Calculated properties

r2SCAN run on strontium difluoride in Fm-3m, C1 (fluorite) structure, fully relaxed tensile deformation in the [110] direction (remark: past the first instability in r2SCAN) finished: Sr-F bond length (most elongated bond of this type) under a tensile strain of 15% = 2.720 Å, Sr-F bond length (most elongated bond of this type) under a tensile strain of 17.5% = 2.764 Å, Sr-F bond length (most elongated bond of this type) under a tensile strain of 20% = 2.809 Å, Sr-F bond length (most elongated bond of this type) under a tensile strain of 22.5% = 2.855 Å, Sr-F bond length (most elongated bond of this type) under a tensile strain of 25% = 2.902 Å, Sr-F bond length (most elongated bond of this type) under a tensile strain of 27.5% = 2.950 Å